First-principles data

Crystal	Space group	Case	Method	Remark	Result
NaCl-type AlP	-	-	PBE	-	density of states N(E) averaged over approximately EF ± 0.2 eV 0.339 states/eV per atom; Fermi-surface average of vF 6.496 10⁵ m/s; energy relative to zinc blende 287.8 meV per atom
ScAg2	I4/mmm	uniaxially strained by +1.5% along [110], zero transverse strain	PBE	-	density of states N(E) averaged over approximately EF ± 0.2 eV 0.434 states/eV per atom; E(ε) − E(0) 2.327 meV per atom; uniaxial stress (+ tensile, − compressive) 2.458 GPa
Au4CuIn2Sn	Pmm2	-	revPBE	doubtful: the k-mesh, or the interpolation on it, may be too coarse	density of states N(E) averaged over approximately EF ± 0.2 eV 0.339 states/eV per atom
BaAg2Ga	R-3m	(0001)-plane biaxial strain: +1%	PBE+D4	-	density of states N(E) averaged over approximately EF ± 0.2 eV 0.580 states/eV per atom
SnSi3CGe3	Pmm2	-	rSCAN	-	density of states N(E) averaged over approximately EF ± 0.2 eV 0.102 states/eV per atom
PtCu2Al3	P4/mmm	-	PBE	-	density of states N(E) averaged over approximately EF ± 0.2 eV 0.265 states/eV per atom
Ta3MoVC5	R3m	-	LDA (VWN)	-	density of states N(E) averaged over approximately EF ± 0.2 eV 0.451 states/eV per atom
L10 PtZn	-	(001)-plane biaxial strain: -0.5%	PBE	-	density of states N(E) averaged over approximately EF ± 0.2 eV 0.228 states/eV per atom; Fermi-surface average of vF 11.01 10⁵ m/s; E(ε) − E(0) 0.425 meV per atom; average in-plane stress (σxx + σyy)/2 (tensile > 0) -0.726 GPa
Pd2CoPtGe4	Pm	-	optB88-vdW	-	density of states N(E) averaged over approximately EF ± 0.2 eV 0.357 states/eV per atom
ScInS2Se	P2/m	on the lattice of ScGaS2Se	r2SCAN+rVV10	-	density of states N(E) averaged over approximately EF ± 0.2 eV 0.049 states/eV per atom
Cu2AuSn	Fm-3m	-	TPSS	-	density of states N(E) averaged over approximately EF ± 0.2 eV 0.260 states/eV per atom; Fermi-surface average of vF 11.05 10⁵ m/s
Zr3C2	P63/mmc	-	vdW-DF-cx	-	density of states N(E) averaged over approximately EF ± 0.2 eV 0.216 states/eV per atom
Mo3CrN4	P-3m1	uniaxially strained by +1.6% along [1-100]	PBE+rVV10L	-	density of states N(E) averaged over approximately EF ± 0.2 eV 0.575 states/eV per atom
Hf2VCN2	P3m1	-	PBE	-	density of states N(E) averaged over approximately EF ± 0.2 eV 0.393 states/eV per atom; ħω_p (directional average) 4.244 eV; ħω_p,ab 4.718 eV; intraband plasma frequency ωp (E ∥ c) 3.083 eV; direction-averaged ρλ 12.40 10⁻¹⁶ Ω m²; resistivity–mean free path product in the basal plane 9.859 10⁻¹⁶ Ω m²
ZrSeTe	-	2D slab, under an in-plane biaxial strain of +1.5%	PBE	-	density of states N(E) averaged over approximately EF ± 0.2 eV 0.152 states/eV per atom; E(ε) − E(0) 3.221 meV per atom; mean normal membrane stress (tension positive) 0.896 N/m
Li3Pb	Fm-3m	cell parameters taken from Li3Au	revTPSS	-	density of states N(E) averaged over approximately EF ± 0.2 eV 0.266 states/eV per atom; Fermi-surface average of vF 9.490 10⁵ m/s
SbNbS4	P-6m2	-	LDA	-	density of states N(E) averaged over approximately EF ± 0.2 eV 0.721 states/eV per atom; VRH shear modulus G 16.56 GPa; Hill-averaged Young's modulus 45.57 GPa; C11 154.9 GPa; C12 51.48 GPa; C13 29.14 GPa
NaLaPb2O6	P4/mmm	-	PBE	doubtful	density of states N(E) averaged over approximately EF ± 0.2 eV 0.052 states/eV per atom
SbTaS4	Cm	-	r2SCAN+rVV10	-	density of states N(E) averaged over approximately EF ± 0.2 eV 0.180 states/eV per atom
ScRuGe	P-62m	-	rSCAN	-	density of states N(E) averaged over approximately EF ± 0.2 eV 0.264 states/eV per atom
BaTi3O6	P4/mmm	-	TPSS	-	density of states N(E) averaged over approximately EF ± 0.2 eV 0.316 states/eV per atom; spin polarisation in the vicinity of the Fermi level 53.14 %; largest on-site spin moment 1.513 μ_B
Pd3PtNiSi5	P4mm	-	PBEsol	-	density of states N(E) averaged over approximately EF ± 0.2 eV 0.373 states/eV per atom
Nb3Mo3PtAl	Pmm2	-1% uniaxial strain along [100]	PW91	-	density of states N(E) averaged over approximately EF ± 0.2 eV 1.131 states/eV per atom
ScSbSe2Te2	P-6m2	-	rev-vdW-DF2	-	density of states N(E) averaged over approximately EF ± 0.2 eV 0.707 states/eV per atom